First-principles data

crystal, space group, case, functional, remark, lowest optical phonon at the zone centre (negative if imaginary) [cm⁻¹]
O4SiSn, P2, -, MACE-MPA-0 (machine-learned potential), -, 59.03
N2NbTi, P3m1, -, PET-OMat-S (machine-learned potential), -, 124.9
Al2InN6Sc3, P3m1, under 6 GPa pressure, DFT (PBEsol), -, 97.55
Al3AsSb2, P3m1, -, PET-OMAD-S (machine-learned potential), -, 44.33
Hg2SSe, R3m, -, Stillinger-Weber (force field), -, 49.95
GeSi3, P3m1, +1% biaxial strain in the (10-10) plane, DFT-LDA, -, 86.14
MoRuV2, Fm-3m, under 4.5 GPa pressure, r2SCAN meta-GGA, -, 209.4
TiPtS4, P2/m, -, PET-OMAD-S+D3(BJ) (machine-learned potential), -, -170.3
PdSn2, I4/mmm, -, rev-vdW-DF2, -, 58.70
α-Ga2O3, -, ε_biax = +2% in the (0001) plane, PET-OMat-S (machine-learned potential), -, 135.4
GeSiSn2Te8, Pmmm, -, MACE-MPA-0 (machine-learned potential), doubtful: it relaxed to a cell whose proportions differ from the given one's by over 8%, -83.11
B2AlAsSb2, P3m1, -, MACE-MPA-0 (machine-learned potential), -, 66.42
Li2O2Pd, Immm, -, DFT (PBEsol), -, 216.8
LiMg, P-6m2, ε_biax = +1.5% in the (10-10) plane, DFT (PBE), -, 122.2
MoSi2-type Au2Al, I4/mmm, -, PBE+D3(BJ)-ATM, -, 89.68
S2V, -, free-standing 2D crystal, DFT (PBEsol), -, 249.6
2H-ScCuO2, P63/mmc, -2.4% biaxial strain in the (10-10) plane, r2SCAN meta-GGA, -, 32.34
Al7Ni, I4/mmm, ε_biax = +2.4% in the (001) plane, MEAM (force field), -, 125.5
Hg4S7SeZn4, P3m1, -4.5% axial strain in the [0001] direction, PET-OMat-S (machine-learned potential), -, 17.52
BN, P-6m2, -, GFN1-xTB (tight binding), -, 10.77
hexagonal-diamond Ge, P63/mmc, -, PW91, -, 50.29
AsGaInP, P3m1, ε_biax = -2.4% in the (0001) plane, PET-OMAD-S (machine-learned potential), -, 46.89
In2LaLuO6, I-42m, -, SevenNet-l3i5 (machine-learned potential), -, -246.3
AlGa3N2P2, Cmm2, ε_biax = +2.4% in the (001) plane, DFT (PBEsol), -, 120.4